Q: What does BLYP give for monoclinic Ti$_6$Al$_3$CN$_2$ (space group Cm) (remark: doubtful: it includes the strain energy of another functional's geometry)?
A: The Ti$_2$AlN–Ti$_2$AlC mixing energy (R3m endmembers as reference) is -7.721 meV/atom.